(100) surface of TiN, bare before 2.8 N per nm² were replaced by O, recoil ejection of Ti from the surface, Ti kicked along the outward surface normal, bonded by 3 Ti-N and 2 Ti-O bonds, 0.22 Å beneath the topmost atom, 0.71 nm² supercell, T = 0 K; r2SCAN; mean titanium-nitrogen bond length to the surface before the kick: 2.02 angstrom; mean titanium-oxygen bond length to the surface before the kick: 2.19 angstrom; QTAIM charge of the kicked Ti atom prior to the kick: 1.74 e; mean Bader charge on the bonded N neighbors before the kick: -1.76 e; mean Bader charge on the bonded O neighbors before the kick: -1.42 e